DFT-r2SCAN predicts that V_O + 1H defect complex in low-density a-InGaZnO4, ρ = 5.24 g cm⁻³ (q = 0, H–In = 1.75 Å, nearest O at 2.97 Å from H) (remark: a learned potential made the glass) has a Bader charge on H of -0.35 e.